DFT results

a regular Si-Si bond near the interface of SiO2 on Si0.75Ge0.25(001) strained to Si, 1.5 Å into the Si0.75Ge0.25 from interface 1, total charge 0, reaction: Si-Si + H2 → Si-H + H-Si by DFT-r2SCAN (remark: one path at one site in one model; only H's modes are counted; not checked against measurements) => ZPE(TS) − ZPE(initial state), H isotope -0.099 eV, zero-point energy contribution to the forward reaction barrier for deuterium -0.070 eV, zero-point energy correction to the reverse barrier for hydrogen -0.177 eV, ZPE correction to the reverse activation energy (D) -0.125 eV, ZPE correction to ΔE_rxn with ordinary hydrogen (protium) 0.078 eV, zero-point vibrational energy (ZPVE) correction to the energy of reaction, deuterium case 0.055 eV